Compound	Symmetry	Case	experiment	Method	Remark	Result
LaGa2Si2	P-3m1	on the lattice of LaAl2Si2	-	GGA-PBEsol	-	density of states within about 0.2 eV of the Fermi level 0.474 states/eV per atom
Sr4O3	R-3m	at 4 GPa	-	LDA	-	density of states within about 0.2 eV of the Fermi level 0.347 states/eV per atom
hexagonal NiY6Ge2	#189	-2% biaxial strain in the (10-10) plane	-	HISS	-	density of states within about 0.2 eV of the Fermi level 1.040 states/eV per atom
full-Heusler GaMnCo2	-	-	ordered moment 3 μB (L21, for Mn)	LAK	-	density of states within about 0.2 eV of the Fermi level 0.879 states/eV per atom; mean Fermi velocity 2.850 10⁵ m/s; spin polarisation near the Fermi level -45.22 %; largest spin moment on one atom 3.127 μB
Fe2Ni	P-3m1	-	-	GGA-PBEsol	-	density of states within about 0.2 eV of the Fermi level 1.307 states/eV per atom; spin polarisation near the Fermi level -75.66 %; largest spin moment on one atom 2.665 μB
tetragonal Al3Ru2	#139	-1.5% biaxial strain in the (001) plane	-	LDA	-	density of states within about 0.2 eV of the Fermi level 0.292 states/eV per atom
WPtS4	P-3m1	-	-	LDA	-	density of states within about 0.2 eV of the Fermi level 0.196 states/eV per atom
Ag3Ge	P63/mmc	-	-	MVS	-	density of states within about 0.2 eV of the Fermi level 0.254 states/eV per atom
CsCl-type InRh	#221	+1.5% uniaxial strain along [111]	-	r²SCAN	-	density of states within about 0.2 eV of the Fermi level 0.587 states/eV per atom; mean Fermi velocity 3.911 10⁵ m/s; energy relative to the unstrained cell 2.127 meV/atom; uniaxial stress, positive in tension 2.849 GPa
tetragonal In5Ag	#123	-	-	r²SCAN	-	density of states within about 0.2 eV of the Fermi level 0.407 states/eV per atom
orthorhombic NiFeB2	#38	-	-	GGA-PBEsol	-	density of states within about 0.2 eV of the Fermi level 0.449 states/eV per atom; mean Fermi velocity 3.069 10⁵ m/s; spin polarisation near the Fermi level 5.89 %; largest spin moment on one atom 0.982 μB
monoclinic Cr2TiS6	#12	+1.5% uniaxial strain along [010], other dimensions held	-	rVV10	-	density of states within about 0.2 eV of the Fermi level 0.480 states/eV per atom; spin polarisation near the Fermi level 65.92 %; largest spin moment on one atom 2.286 μB; energy relative to the unstrained cell 1.549 meV/atom; uniaxial stress, positive in tension 1.852 GPa
trigonal Cu2ScCaGe2	#164	-	-	GGA-PBEsol	-	density of states within about 0.2 eV of the Fermi level 0.397 states/eV per atom
rhombohedral ZrCaPI	#160	-	-	GGA-PBEsol	doubtful: the average over energy may be far from the value at the Fermi level itself, and can even change the other way	density of states within about 0.2 eV of the Fermi level 0.570 states/eV per atom
hexagonal NbC	#187	+1.6% uniaxial strain along [0001], other dimensions held	-	HSE12	-	density of states within about 0.2 eV of the Fermi level 0.539 states/eV per atom
rock-salt YO	-	-	-	HSE06	-	density of states within about 0.2 eV of the Fermi level 0.338 states/eV per atom; mean Fermi velocity 10.19 10⁵ m/s
Cd3In	Pm-3m	+2.4% biaxial strain in the (001) plane	-	GGA-PBEsol	-	density of states within about 0.2 eV of the Fermi level 0.356 states/eV per atom; mean Fermi velocity 13.55 10⁵ m/s; mean in-plane stress, positive in tension 1.975 GPa
monoclinic PtTi2ZrSi4	#6	-0.8% biaxial strain in the (001) plane	-	r²SCAN	-	density of states within about 0.2 eV of the Fermi level 0.455 states/eV per atom; energy relative to the unstrained cell 1.496 meV/atom; mean in-plane stress, positive in tension -1.811 GPa
monoclinic Cu2Pd7	#12	-	-	BEEF-vdW	-	density of states within about 0.2 eV of the Fermi level 1.393 states/eV per atom
tetragonal Ag2Au5V	#139	-	-	GGA-PBEsol	-	density of states within about 0.2 eV of the Fermi level 0.697 states/eV per atom; spin polarisation near the Fermi level 51.44 %; largest spin moment on one atom 2.146 μB; orbital moment of the most magnetic element 0.077 μB; shear modulus (Hill average) 39.61 GPa; Young's modulus (Hill average) 109.5 GPa
hexagonal RuZrTi2N4	#187	-	-	OFR2	-	density of states within about 0.2 eV of the Fermi level 0.723 states/eV per atom
tetragonal AgAuSc	#123	-	-	optB88-vdW	-	density of states within about 0.2 eV of the Fermi level 0.402 states/eV per atom
Y3Sc3RhPbSi	P-6	-2.4% biaxial strain in the (0001) plane	-	GGA-PBEsol	doubtful: the average over energy may be far from the value at the Fermi level itself, and can even change the other way	density of states within about 0.2 eV of the Fermi level 1.036 states/eV per atom
tetragonal In2Mn2Ba	#139	-	-	HSE06	-	density of states within about 0.2 eV of the Fermi level 0.571 states/eV per atom; largest spin moment on one atom 4.554 μB
tetragonal Ga2AuNiZn4	#123	on the lattice of Zn4NiCuGa2	-	GGA-PBEsol	-	density of states within about 0.2 eV of the Fermi level 0.343 states/eV per atom
orthorhombic BiTiZr2	#63	-2.25% uniaxial strain along [001]	-	GGA-PBEsol	-	density of states within about 0.2 eV of the Fermi level 1.115 states/eV per atom; energy relative to the unstrained cell 2.054 meV/atom; uniaxial stress, positive in tension -1.033 GPa
TiMo2Ru3	P-6m2	-	-	TASK	-	density of states within about 0.2 eV of the Fermi level 1.091 states/eV per atom
TaPd2Cu	P4/mmm	-	-	r²SCAN	-	density of states within about 0.2 eV of the Fermi level 0.548 states/eV per atom; mean Fermi velocity 4.837 10⁵ m/s
orthorhombic ordered Si2.5Ge0.5C2	#44	-	-	r²SCAN	-	density of states within about 0.2 eV of the Fermi level 0.074 states/eV per atom
Sc4BiSe3	Pmmm	+2.4% uniaxial strain along [010], other dimensions held	-	r²SCAN	-	density of states within about 0.2 eV of the Fermi level 0.578 states/eV per atom; energy relative to the unstrained cell 6.377 meV/atom; uniaxial stress, positive in tension 3.707 GPa
orthorhombic Ta2HfC	#65	-	-	r²SCAN	-	density of states within about 0.2 eV of the Fermi level 0.492 states/eV per atom; mean Fermi velocity 4.348 10⁵ m/s
rock-salt InP	-	-	-	LDA	-	density of states within about 0.2 eV of the Fermi level 0.520 states/eV per atom; mean Fermi velocity 7.784 10⁵ m/s